Simulation summary

We ran r2SCAN+rVV10 on P42/mnm SnO2(110) on P-4m2 AlInP2(100) [zincblende (110)], fit 3 and found that its work of separation is 1.83 J/m², its shortest distance across is 1.67 Å and its interface dipole is 0.810 eV.

We ran r2SCAN+rVV10 on the rhombohedral KYS₂(10-14)/cubic ThO₂(110) interface, fit 2 and found that its work of separation is 1.23 J/m², its shortest distance across is 2.24 Å and its interface dipole is 1.18 eV.